Simulation summary

Compound; Symmetry; System; Method; Remark; Work function [eV]
Sr2Ag2Ge; -; (010) film, about 12 Å thick (on the ordered crystal's own axes); HSE; -; 2.99
Ru2YbSi2; -; (100)-oriented slab, about 8 Å thick; TM; -; 4.36
La5IrGa2; Pbam; (100) surface, 11.9 Å film; GGA-PBEsol; -; 2.58
Zn5Pd4Zr(110); P4/mmm, No. 123; 8.7 Å film; BEEF-vdW; -; 4.61
MoV8(101); I4/mmm, No. 139; 8.5 Å film; HSE; -; 3.81
Pt2RuSc3(110); P4/mmm, No. 123; 7.0 Å film; optPBE-vdW; -; 4.16
IrPdGe2; Pmn21; (100) surface, 5.4 Å film; r²SCAN+SOC; -; 4.71
Sn2Zn2Ca(100); I4/mmm, No. 139; 9.0 Å film; OFR2; -; 3.86
Sn2AuSb(11-20); R-3m, No. 166; 8.4 Å film; HISS; -; 4.53
Ga3NiRh2(101); P4/mmm, No. 123; 11.3 Å film; r²SCAN; -; 4.11
PtPdCaGe2(100); I-4m2, No. 119; 8.6 Å film; HSE12s+SOC; -; 3.98
AgMgF4(001); P2_1/c, No. 14; 8.1 Å film; GGA-PBEsol; -; 6.93
CoRhRu(100); I4mm, No. 107; 9.2 Å film; BEEF-vdW; -; 4.76
Al5Ga4Zn(110); P2/m, No. 10; 4.1 Å film; r²SCAN; -; 4.22
CaSb; P63/mmc; (10-10) surface, 12.3 Å film; revTPSS; doubtful: the cells may differ in a second way, such as a distortion that only some of them made, so their differences needn't come from the stated change; 3.02
Ni2CoFe2(10-11); R-3m, No. 166; 8.6 Å film; GGA-PBEsol; -; 4.74
In3Mg2Ca3(010); Immm, No. 71; 12.3 Å film; GGA-PBEsol; -; 3.33
Y3BiTe2; C2/m; (100) surface, 12.3 Å film; r²SCAN+SOC; -; 3.19
RuY3Ba(001); Pmma, No. 51; 19.9 Å film; r²SCAN+SOC; -; 2.76
NiHfSi3(100); Cmmm, No. 65; 7.7 Å film; DFT-LDA; -; 4.60
Pd2Ta(100); Immm, No. 71; 5.7 Å film; mBEEF; -; 4.40
Au4Pd3Sc2(001); C2/m, No. 12; 8.0 Å film; MGGAC; -; 4.69
Pt3CoFe4(100); I4/mmm, No. 139; 5.6 Å film; HISS; doubtful: the cells may be in different spin or electronic states, so their differences needn't come from the stated change; 4.59
ZrCoGe; P4/nmm; (100) surface, 5.7 Å film; WC; -; 3.44